{"compound": "polar orthorhombic (Pca21) ZrO₂ with Sc on 6.25% of the cation sites and compensating vacancies on 1.56% of the O sites", "system": "(111) film at -1% biaxial strain, one quasi-random Zr30Sc2O63 cell", "method": "r2SCAN+rVV10", "average dynamical charge of Sc, Born (transverse) [e]": 3.95, "average dynamical charge of Zr, Born (transverse) [e]": 5.35, "average dynamical charge of O, Born (transverse) [e]": -2.67}
{"compound": "Sc-doped m-HfO₂ (P21/c), 6.25 cat% Sc, with 1.56% compensating O vacancies", "system": "clamped to the polar phase's (111) plane at +2% biaxial strain, in its own lowest orientation, one quasi-random Hf30Sc2O63 cell", "method": "r2SCAN+rVV10", "average dynamical charge of Sc, Born (transverse) [e]": 3.90, "average dynamical charge of Hf, Born (transverse) [e]": 5.13, "average dynamical charge of O, Born (transverse) [e]": -2.57}
{"compound": "polar orthorhombic (Pca21) Hf₀.₅Zr₀.₅O₂ with Sc on 12.5% of the cation sites and compensating vacancies on 3.12% of the O sites", "system": "(111) film at 0% biaxial strain, one quasi-random Hf14Zr14Sc4O62 cell", "method": "r2SCAN+rVV10", "average dynamical charge of Sc, Born (transverse) [e]": 3.93, "average dynamical charge of Hf, Born (transverse) [e]": 5.19, "average dynamical charge of Zr, Born (transverse) [e]": 5.29, "average dynamical charge of O, Born (transverse) [e]": -2.62}
{"compound": "tetragonal (P42/nmc) Hf₀.₂₅Zr₀.₇₅O₂:Sc with Sc at a cation-site fraction of 6.25% and compensating V_O at an O-site fraction of 1.56%", "system": "stress-free, one quasi-random Zr23Hf7Sc2O63 cell", "method": "r2SCAN+rVV10", "average dynamical charge of Sc, Born (transverse) [e]": 3.96, "average dynamical charge of Zr, Born (transverse) [e]": 5.41, "average dynamical charge of Hf, Born (transverse) [e]": 5.30, "average dynamical charge of O, Born (transverse) [e]": -2.69}
{"compound": "tetragonal (P42/nmc) Hf₀.₅Zr₀.₅O₂:Sc with Sc at a cation-site fraction of 6.25% and compensating V_O at an O-site fraction of 1.56%", "system": "clamped to the polar phase's (111) plane at 0% biaxial strain, in its own lowest orientation, one quasi-random Hf15Zr15Sc2O63 cell", "method": "r2SCAN+rVV10", "average dynamical charge of Sc, Born (transverse) [e]": 3.95, "average dynamical charge of Hf, Born (transverse) [e]": 5.28, "average dynamical charge of Zr, Born (transverse) [e]": 5.38, "average dynamical charge of O, Born (transverse) [e]": -2.66}
{"compound": "t-phase ZrO₂ (P42/nmc) doped with 12.5% Sc (cation-site basis) and 6.25% F (anion-site basis)", "system": "stress-free, one quasi-random Zr28Sc4O60F4 cell", "method": "r2SCAN+rVV10", "average dynamical charge of Sc, Born (transverse) [e]": 3.96, "average dynamical charge of Zr, Born (transverse) [e]": 5.38, "average dynamical charge of O, Born (transverse) [e]": -2.67, "average dynamical charge of F, Born (transverse) [e]": -1.57}
{"compound": "monoclinic (P21/c) HfO2 with Sc on 12.5% of the cation sites and compensating vacancies on 3.12% of the O sites", "system": "clamped to the polar phase's (001) plane at -2% biaxial strain, in its own lowest orientation, one quasi-random Hf28Sc4O62 cell", "method": "r2SCAN+rVV10", "average dynamical charge of Sc, Born (transverse) [e]": 3.88, "average dynamical charge of Hf, Born (transverse) [e]": 5.08, "average dynamical charge of O, Born (transverse) [e]": -2.55}
{"compound": "monoclinic P21/c HfO₂ with 6.25% Sc substitution on the cation sublattice and, on the O sublattice, 1.56% charge-compensating plus 3.12% uncompensated vacancies", "system": "stress-free, one quasi-random Hf30Sc2O61 cell", "method": "r2SCAN+rVV10", "average dynamical charge of Sc, Born (transverse) [e]": 4.02, "average dynamical charge of Hf, Born (transverse) [e]": 5.01, "average dynamical charge of O, Born (transverse) [e]": -2.60}